Simulation summary

Task: estimate the PBEsol ΔSCF on r2SCAN+rVV10 geometries result for a surface Ga atom (bonded to 3 N, and to Cl of the adsorbate; 1.6 Å below the adsorbate-free surface's top heavy atom) beside reacted HfCl4 (turned into Cl4FHf (with F from the slab, on F and Ga)) on GaN(10-10), with one F on each top Ga and one H on each top N (coverage 1.01 × 10¹⁴ cm⁻²) (remark: its lab check passed, but had no case like this; its calibration, in a metal, may not carry over; other products may be lower).
Answer: BE(Ga 2p3/2) relative to E_vac of the surface prior to adsorption (single-line experimental calibration) 1123.83 eV

Q: What does PBEsol ΔSCF on r2SCAN+rVV10 geometries give for a surface Ga atom (bonded to 3 O, and to Cl of the adsorbate; 0.2 Å below the adsorbate-free surface's top heavy atom; one of 2 alike) beside reacted BCl3 (split into BCl2 (on Ga and O) and Cl (on Ga)) on bare (010) β-Ga2O3 (coverage 0.73 × 10¹⁴ cm⁻²) (remark: its lab check passed, but had no case like this; the surface is metastable, as it has a lower form; its calibration, in a metal, may not carry over; other products may be lower)?
A: The BE(Ga 2p3/2) relative to E_vac of the surface prior to adsorption (single-line experimental calibration) is 1123.02 eV.

Q: What does r2SCAN ΔSCF on r2SCAN+rVV10 geometries give for a surface Ga atom (bonded to 3 As, and to O of the adsorbate; 0.6 Å below the adsorbate-free surface's top heavy atom) beside intact adsorbed MoO2Cl2 on bare In0.5Ga0.5As(110) (coverage 0.69 per nm²) (remark: its lab check passed, but had no case like this; the alloy is an ordered stand-in; its calibration, in a metal, may not carry over)?
A: The BE(Ga 2p3/2) relative to E_vac of the surface prior to adsorption (single-line experimental calibration) is 1121.77 eV.

Task: estimate the HSE06 ΔSCF on r2SCAN+rVV10 geometries result for a Ga atom (bonded to 3 C, and to Ge of the surface) of intact adsorbed GaEt3 on unpassivated germanium (100) in the p(2×2) tilted-dimer structure (coverage 0.78 × 10¹⁴ cm⁻²) (remark: its lab check passed, but had no case like this; its calibration, in a metal, may not carry over; at best metastable, as a reacted form is lower).
Answer: BE(Ga 2p3/2) relative to E_vac of the surface prior to adsorption (single-line experimental calibration) 1120.41 eV